First-principles data

cubic AlAs (F4̄3m), in biaxial tension in (111), equal strains in the plane, free along its normal by r2SCAN → d(Al–As) of the most stretched bond at biaxial strain ε = 0% 2.457 Å, d(Al–As) of the most stretched bond at biaxial strain ε = 0.8% 2.470 Å, d(Al–As) of the most stretched bond at biaxial strain ε = 2% 2.490 Å, d(Al–As) of the most stretched bond at biaxial strain ε = 4% 2.526 Å, d(Al–As) of the most stretched bond at biaxial strain ε = 6% 2.562 Å, d(Al–As) of the most stretched bond at biaxial strain ε = 8% 2.601 Å